Calculated properties

We ran r²SCAN+rVV10 on RuO4 adsorbed on a full inhibitor layer of diethyl sulfide (bound by Et2S → C2H5S* + C2H5*; 2.5 per nm²), less one molecule per cell, on clean ruthenium (0001) surface (surface cell area 1.57 nm²) (remark: a structure isn't fully relaxed) and found that its d_min(O_molecule–Ru_surface) is 1.94 angstrom, its precursor Ru height above the top non-hydrogen atom of the undisturbed layer is -1.5 angstrom and its Bader charge of the adsorbate is -1.53 e.